Q: What does PET-OMat-S (machine-learned potential) give for rhombohedral ScSb<sub>3</sub>Te<sub>6</sub> (space group R3m, #160) (remark: doubtful: it includes the strain energy of another functional's geometry)?
A: The energy of formation is -0.37 eV/atom.